First-principles data

DD-PBE0 on HSE06 geometries gives La on Zr's site next to La on Zr's site in monoclinic ZrO2 (P21/c) (charge -1, spin 1/2, about C1 symmetry, nucleus: Zr with 7 O at 2.07 to 2.20 Å, 2.18 Å from the atom with the most spin) (remark: this charge is never the stable one; the isotropic part lacks core polarization) a ⁹¹Zr dipolar hyperfine term T (A∥ = a_iso + 2T) of -0.58 MHz.